First-principles data

tetragonal Be1 S2 Zn1 (P-4m2, tetragonal) was studied in DFT-PBEsol, where its polarization-averaged long-wavelength refractive index equals 2.395 and its extraordinary minus ordinary refractive index equals 0.024. Experimentally, unstrained SrS (Fm-3m) has a refractive index of 2.107 (at 589 nm, 298 K). Within DFT-PBEsol, rock-salt SrS (Fm-3m) (+4.5% biaxial strain in the (111) plane) is found to have a polarization-averaged long-wavelength refractive index of 2.186 and an extraordinary minus ordinary refractive index of -0.025.